First-principles data

| Formula | Theory | Lowest optical phonon at the zone centre (negative if imaginary) [cm⁻¹] |
|---|---|---|
| GaN (gallium(III) nitride) | PBEsol | 153.3 |